crystal & system & theory & remark & longest C–H bond in the adsorbed species [angstrom] & longest Ta–Cl bond in the adsorbed species [angstrom] \\
\hline
Ta(CH3)3Cl2 adsorbed on Al-terminated Al3Ta(110) precovered with 17.9 Ta per nm² & 1.4 nm² cell & rev-vdW-DF2 & it may split as it lands & 1.16 & 2.95 \\